Calculated properties

We ran r²SCAN on an O atom (of a hydroxyl; neighbours In at 2.12 Å (which has 6 O), In at 2.23 Å (5 O), In at 2.58 Å (5 O); H at 0.978 Å; 0.98 Å from the defect) at interstitial H (charge -1; as a hydroxyl; nearest metals Ga at 2.4 Å, In at 2.6 Å, In at 2.7 Å, Ga at 2.7 Å and Ga at 2.9 Å) in amorphous InGaZnO4 with a low mass density of 5.53 g cm⁻³ (remark: such values missed their lab check; a learned potential made the glass; metals trap two of the electrons, and in HSE06 such forms are almost never as stable as charge +1; the sign means little, as η is near 1) and found that its ¹⁷O quadrupole coupling constant (C_Q) is -4.95 MHz and its asymmetry parameter η of the electric field gradient tensor is 0.93.